TaNbN2 [P-62m, No. 189], (10-10) surface plane, 5.9 Å thick / GGA-PBEsol / vacuum work function 4.22 eV